First-principles data

| compound | space group | functional | remark | result |
|---|---|---|---|---|
| Ga1 O4 Sc1 Zn1 | No. 160 | HSE06 | - | computed min. direct gap 4.21 eV; computed Eg^SOC 4.20 eV |
| O6 Si2 Sn1 (110) surface | No. 15 | r2SCAN | - | valence band maximum below the vacuum level 7.58 eV |
| Al1 Gd3 O6 | No. 36 | r²SCAN (on a learned potential's structures, which DFT didn't relax again where its forces were small, with any size correction from that potential's own relaxations) | here with no correction for the supercell's size | oxygen vacancy migration energy for three-dimensional diffusion 1.76 eV |
| As2 Co1 Ni1 | No. 164 | PBEsol | - | formation energy -0.32 eV per atom |